Computed values

Within r2SCAN+rVV10, Rb2KH6B in P3m1 is found to have a phonon energy at which the cumulative ionic screening reaches 90% of its total of 86 meV.